clean Ru(0001) surface versus an a-SiO2 surface with 4.1 OH groups per nm², initial uptake of RuO4 after the inhibitor acetic acid (100 Pa; a layer with a one-molecule gap in each cell wherever it stays), precursor pressure of 10 Pa / transition-state theory on optB88-vdW//r2SCAN+rVV10 (no better than guessing on published processes) (remark: r2SCAN+rVV10 missed its lab check on sticking probabilities; first steps on ideal surfaces, not a film's selectivity; one patch of a glass that a learned potential made; the slab has a lower form; this approach missed its lab check on selectivity; uptake on Ru(0001) is rough) / log10 of the uptake rate on Ru(0001) over that on SiO2 (150 °C) 13.4